| Formula | Case | Method | Distance of the tantalum atom from its nominal lattice position [Å] |
|---|---|---|---|
| 4H-SiC | Ta dopant on a C site, 4H polytype, quasi-cubic (k) C site, charge +1, Ta relaxed off the site | r2SCAN | 0.95 |